Computed values

Task: estimate the LAK result for cubic perovskite CaCsH$_{3}$.
Answer: hole mass (harmonic mean over directions) 0.958 m_e

Q: What does rVV10 give for Ne [Fm-3m] (remark: doubtful: two programs disagree under rVV10)?
A: The hole mass (harmonic mean over directions) is 5.448 m_e.

Task: estimate the rev-vdW-DF2 result for Bi4Se7S [Cm] (-2.4% uniaxial strain along [010]).
Answer: hole mass (harmonic mean over directions) 0.236 m_e, energy relative to the unstrained cell 2.900 meV/atom and uniaxial stress, positive in tension -1.403 GPa

Q: What does DFT-r2SCAN give for AsAuKRb [P2$_{1}$/m] (remark: doubtful)?
A: The hole mass (harmonic mean over directions) is 1.788 m_e.